crystal	space group	functional	remark	density of states N(E) averaged over approximately E$_F$ ± 0.4 eV [states/eV per atom]
La$_5$B$_2$N$_4$O$_2$	No. 2	DFT-LDA	-	0.256
Zr$_2$TiC	No. 187	DFT (PBEsol)	doubtful: the average over energy may be far from the value at the Fermi level itself, and can even change the other way	0.840